CdZnSeS [I2₁2₁2₁]
functional: DFT (PBE)
enthalpy of mixing ΔH_mix from the P-4m2 end members CdZnS₂ and CdZnSe₂: 4.284 meV atom⁻¹